DFT results

Formula  Space group  Theory  Mean imaginary part of the interband dielectric function from 800 to 2500 nm
tetragonal Ti3MoCo2  P4/mmm, No. 123  r2SCAN meta-GGA  46
tetragonal La2Pt3CuP4  P-4m2, No. 115  r2SCAN meta-GGA  29
hexagonal URuAl  P-62m, No. 189  r2SCAN meta-GGA  49
tetragonal TiTaMoGa  P4mm, No. 99  r2SCAN meta-GGA  36
LaCuSi  P-6m2  r2SCAN meta-GGA  28
Cu3Ag  P4/nmm  r2SCAN meta-GGA  6.7
rhombohedral Fe2Ge3  R-3c, No. 167  r2SCAN meta-GGA  19
hexagonal Ti3Si  P63/mmc, No. 194  r2SCAN meta-GGA  45
tetragonal CaPd9Sb2  P4/mmm, No. 123  r2SCAN meta-GGA  45
tetragonal PrZn11  I41/amd, No. 141  r2SCAN meta-GGA  45
BaCaPdSi3  Fmmm  r2SCAN meta-GGA  19
tetragonal Pd15AuIn4  P4/mmm, No. 123  r2SCAN meta-GGA  48
Sc3PdPt2In3  P-62m  r2SCAN meta-GGA  24
Hf3Re2Zn  P4/mmm  r2SCAN meta-GGA  22
trigonal Ca3Au2As  P-3m1, No. 164  r2SCAN meta-GGA  19
tetragonal Pd6InSb  P4/mmm, No. 123  r2SCAN meta-GGA  50
monoclinic Sc6SnAs3P2  C2/m, No. 12  r2SCAN meta-GGA  15
CuNbSe2  P21/m  r2SCAN meta-GGA  8.1
tetragonal HfNbAg2Ge4  P4mm, No. 99  r2SCAN meta-GGA  36
orthorhombic HfNbC  Pmn21, No. 31  r2SCAN meta-GGA  25
tetragonal Cu5AuGe2  I4/mmm, No. 139  r2SCAN meta-GGA  32
Zr3Pt2AuAl3  P-62m  r2SCAN meta-GGA  33
tetragonal Ti2CrPt  P4/mmm, No. 123  r2SCAN meta-GGA  34
tetragonal TiV2Mo5  I4/mmm, No. 139  r2SCAN meta-GGA  39
tetragonal Hf2CuAu  P4mm, No. 99  r2SCAN meta-GGA  14
tetragonal V2CrNi  P4/mmm, No. 123  r2SCAN meta-GGA  45
orthorhombic La2RhIrGe2  Pmc21, No. 26  r2SCAN meta-GGA  41
Pd3ZnAl2  P4/mmm  r2SCAN meta-GGA  15
trigonal CaRh2P2  P-3m1, No. 164  r2SCAN meta-GGA  16
orthorhombic ZrRh6Zn5  Cmmm, No. 65  r2SCAN meta-GGA  31
monoclinic TiPd2Au6  C2/m, No. 12  r2SCAN meta-GGA  39
ZrZn2In  P4/mmm  r2SCAN meta-GGA  19